DFT results

When Cr on Ga's site in wurtzite GaN (P63mc) (neutral, 3 unpaired electrons, 1e20 defects/cm³, averaged over directions) is calculated with HSE06 (partly with r2SCAN force constants) + T-matrix and Boltzmann transport (remark: the same calculation in r2SCAN missed its lab check; leaves out scattering by the defect's spin or reorientation; from a small supercell, whose images affect the defect strongly; the force constants are rough), the reduction of the lattice thermal conductivity at 300 K is 44 % and the added thermal resistivity at 300 K is 3.3 m K/kW.
We ran HSEsol on a lithium substitutional on magnesium paired with a scandium substitutional on magnesium (Li$_{\mathrm{Mg}}$–Sc$_{\mathrm{Mg}}$) in MgO (magnesia) (in its lowest form at each charge) (remark: the supercell may bias an open shell's anisotropy; not checked against measurements) and found that its lowest principal value of the elastic dipole (positive if it expands the crystal) (charge +1, Fermi level at the valence band top) is 3.0 eV, its middle principal value of the elastic dipole (positive if it expands the crystal) (charge +1, Fermi level at the valence band top) is 4.4 eV and its highest principal value of the elastic dipole (positive if it expands the crystal) (charge +1, Fermi level at the valence band top) is 5.7 eV.
We ran HSE06 on an aluminum substitutional on scandium paired with a vacancy on the oxygen sublattice (Al$_{\mathrm{Sc}}$–V$_{\mathrm{O}}$) in cubic scandia (in its lowest form at each charge) (remark: not checked against measurements) and found that its transition level above valence band (+1/0) is 4.40 eV, its pressure coefficient of the transition level's height above the valence band (+1/0) is -3 meV/GPa and its pressure coefficient of the transition level's depth below the conduction band (+1/0) is 11 meV/GPa.
When the reaction Rh(EtCp)(cod)* → Rh(cyclo[CCH2CH2CHCHCH2CH2CH])(EtCp)* + H* on Rh(211) precovered with 7.9 NH per nm² (1.78 nm² cell, cod: 1,5-cyclooctadiene) is calculated with harmonic transition-state theory on rev-vdW-DF2 (remark: this method missed its lab check on clean surfaces' barriers; may be too fast, as any rise to the separated fragments isn't counted), the log10 of the forward rate constant in s⁻¹ (200 °C) is 7.2, the log10 of the forward rate constant in s⁻¹ (300 °C) is 8.2 and the log10 of the forward rate constant in s⁻¹ (400 °C) is 8.9.
When a rhenium substitutional on gallium (Re$_{\mathrm{Ga}}$) in β-gallium(III) oxide (C2/m, #12) (charge +1, spin 3/2, on the Ga site with 6 O at a mean 2.00 Å, about Cs symmetry, nucleus: Ga with 6 O at 1.91 to 2.13 Å, 3.11 Å from the atom with the most spin, mean of 2 alike) is calculated with DD-PBE0 on HSE06 geometries, the quadrupole coupling eQVzz/h of ⁶⁹Ga is 10.7 MHz and the net spin on the atom (in its Voronoi cell) is 0.010 electrons.
When ZnSe (zinc(II) selenide) (F-43m, #216) (in shear on (111) along [11-2], other stresses relaxed) is calculated with PBEsol, the true shear stress (at 42% shear strain) is 4.20 GPa, the true shear stress (at 45.5% shear strain) is 4.35 GPa, the true shear stress (at 49% shear strain) is 4.39 GPa, the true shear stress (at 52.5% shear strain) is 4.38 GPa and the true shear stress (at 56% shear strain) is 4.17 GPa.
When the vapor-phase ligand metathesis of WHF$_{5}$ with SiH$_{4}$ giving WH$_{2}$F$_{4}$ and SiH$_{3}$F is calculated with r2SCAN-D4//ωB97X-D3(BJ) (remark: not checked against measurements), the activation enthalpy at 298 K (from separated reactants, singlet path) is 24.8 kJ/mol.
When the aqueous conversion of [Zn(C2H6O7P2)(H2O)4] (octahedral, singlet, ligand bound by 2 phosphoryl O, protonated at alcohol O and phosphoryl O ×2) to [Zn(C2H6O7P2)(H2O)3] (trigonal bipyramidal, singlet, ligand bound by 2 phosphoryl O, protonated at alcohol O and phosphoryl O ×2) (balanced by liquid water; ligand, in any protonation state: 1-hydroxyethane-1,1-diphosphonate) is calculated with PBE0-D3(BJ)/SMD//B3LYP-D4 with no outer waters (remark: not checked against measurements), the standard Gibbs energy change at 25 °C is 6.5 kJ/mol.
When Ti/NiAl(110) (single adatom, bare surface) is calculated with rev-vdW-DF2 (remark: the same calculation in r2SCAN+rVV10 missed its lab check on barriers), the hopping diffusion barrier in the easiest direction is 0.463 eV and the hopping diffusion barrier in the second easiest direction is 0.702 eV.
When ligand exchange in water ([Cd(H$_{3}$SiO$_{4}$)(H$_{2}$O)$_{5}$]⁺ + H$_{3}$SiO$_{4}$⁻ ⇄ [Cd(H$_{3}$SiO$_{4}$)$_{2}$(H$_{2}$O)$_{4}$] + H$_{2}$O) (ligand, in any protonation state: silicate) is calculated with PBE0-D3(BJ)/SMD//B3LYP-D4 with no outer waters (remark: the same calculation in ωB97M-V/SMD missed its lab check; the method's mean absolute error on like measurements is 10.0 log units), the log10 of the binding constant at 25 °C is 8.2.
We ran HSE06 on a lead substitutional on antimony (Pb$_{\mathrm{Sb}}$) in stibnite antimony sulfide (Pnma, #62) (on the 4c site with 6 S neighbours at a mean 2.84 Å) and found that its distance from the Pb atom to its nearest neighbour, S (charge +1) is 2.81 Å, its displacement of the Pb atom from the lattice site (charge +1) is 0.59 Å, its distance from the Pb atom to its nearest neighbour, S (charge -1) is 2.81 Å and its displacement of the Pb atom from the lattice site (charge -1) is 0.28 Å.
When the ligand transfer F* + Ga(NMe2)3 → NMe2* + GaF(NMe2)2, which hands NMe2 to a top Li atom (originally bonded to 5 F) on LiF(100) slab (1.18 nm² cell) is calculated with ωB97M-V//r2SCAN+rVV10 (remark: not checked against measurements), the adsorption energy before reaction (negative if bound) is -1.09 eV and the reaction energy (from the separated reactants to the separated products, in the surface's lowest form found) is 2.24 eV.